Computed values

Task: estimate the DD-RSH-CAM result for C4H5NO4S (P-1, triclinic).
Answer: calculated band gap 6.86 eV

Q: What does HSE06 give for Zn5SeTe4 (I-4, tetragonal) (on the lattice of Zn5STe4)?
A: The calculated band gap is 2.29 eV.

Q: What does HSE06 give for RuIrNi3Al5 (P1, triclinic)?
A: The calculated band gap is 0.00 eV.

Task: estimate the HSE06 result for Na2ZnSnSe4 (I-42m, tetragonal).
Answer: calculated smallest valence-to-conduction band gap at the same k-point 2.665 eV and directional harmonic mean hole mass ⟨1/mh*⟩⁻¹ 0.625 m_e

Q: What does r2SCAN+rVV10 give for HfZr3Ni2Ge2Si2 (Cm, monoclinic) (at 5 GPa)?
A: The average DOS within approximately ±0.2 eV of the Fermi level is 0.535 states/eV per atom.

Q: What does HSE06 give for Ti3ZrC4 (Cmmm, orthorhombic) (on the lattice of Ti3VC4)?
A: The average DOS within approximately ±0.2 eV of the Fermi level is 0.089 states/eV per atom.

Q: What does r2SCAN give for Na5CuN2 (I4/mmm, tetragonal) (+1% uniaxial strain along [001])?
A: The average DOS within approximately ±0.2 eV of the Fermi level is 0.382 states/eV per atom, the energy difference ΔE with respect to the unstrained lattice is 0.821 meV/atom and the axial stress under uniaxial loading (tensile positive) is 1.109 GPa.

Task: estimate the PBEsol result for Ca2Sc3Se6 (C2/m, monoclinic).
Answer: formation energy -1.85 eV per atom